First-principles data

Task: estimate the r²SCAN+rVV10//rev-vdW-DF2 result for the reaction CH3CCHC(CH2)O* → CH2C(O)CHC* + CH3* on Al-terminated Ni2Al3(10-11) (remark: not checked against measurements).
Answer: reaction energy (each species adsorbed separately) -0.98 eV

Q: What does RPBE//rev-vdW-DF2 give for the reaction Ni(EtCp)2* + H* → Ni(EtCp)* + EtCpH* on Al-terminated NiAl(100) (EtCpH: 1-ethylcyclopentadiene) (remark: this method puts whole depositions too far uphill)?
A: The reaction energy (each species adsorbed separately) is -3.01 eV.

Q: What does rev-vdW-DF2 give for CH3C(O)2CHC(CH)O(a) → CH3C(O)2CHC(C)O(a) + H(a) on the Ir(100) facet (remark: not checked against measurements)?
A: The reaction energy (each species adsorbed separately) is 0.02 eV.

Q: What does r²SCAN+rVV10//rev-vdW-DF2 give for RhCl2(a) → RhCl(a) + Cl(a) on the Rh(100) facet (remark: this method puts whole depositions too far uphill)?
A: The reaction energy (each species adsorbed separately) is -0.10 eV.